{"compound": "the reaction N2H4* → NH2NH* + H* on Mo(110) precovered with 7.1 NH per nm²", "system": "1.12 nm² cell", "method": "optB88-vdW//rev-vdW-DF2", "remark": "the same calculation in rev-vdW-DF2 missed its lab check on clean surfaces' barriers; the layer has a lower arrangement that the search missed; the layer rearranges into a higher form than its reference, and a lower one may exist; the search may have missed a lower arrangement of the layer", "E_TS − E_IS, with the adsorbed reactant as initial state [eV]": 0.67, "transition-state energy relative to that on the clean surface, both referenced to the gas phase [eV]": 0.71}
{"compound": "the reaction Ru(acac)2(CO)2* → Ru(acac)2(CO)* + CO* on Ru(0001) precovered with 1.9 acac per nm²", "system": "1.59 nm² cell, acac: acetylacetonate", "method": "rev-vdW-DF2", "remark": "this method missed its lab check on clean surfaces' barriers; the saddle has no imaginary mode on a rigid slab", "E_TS − E_IS, with the adsorbed reactant as initial state [eV]": 0.58}
{"compound": "loss of one Cl atom from adsorbed RhCl(PF3)2 to the Rh(111) surface, leaving Rh(PF3)2* and Cl*, at a CH3 precoverage of 6.4 per nm²", "system": "1.57 nm² cell", "method": "RPBE//rev-vdW-DF2", "remark": "the saddle has no imaginary mode on a rigid slab", "E_TS − E_IS, with the adsorbed reactant as initial state [eV]": 0.24, "transition-state energy referenced to the vapor-phase reactant [eV]": -0.26, "transition-state energy relative to that on the clean surface, both referenced to the gas phase [eV]": 1.35}
{"compound": "Cl-transfer step from adsorbed AlH3Cl to the W(110) surface, AlH3Cl* → AlH3* + Cl*", "method": "RPBE//rev-vdW-DF2", "E_TS − E_IS, with the adsorbed reactant as initial state [eV]": 0.67}